First-principles data

Cu5AgZnO8 in Immm was studied in r2SCAN meta-GGA, where its density of states within about 0.4 eV of the Fermi energy equals 0.463 states/eV per atom.

A neutral Al monovacancy (VAl) in TaPt6Al in P4/mmm (32-atom cell) was studied in rVV10, where its density of states within about 0.4 eV of the Fermi energy equals 0.470 states/eV per atom.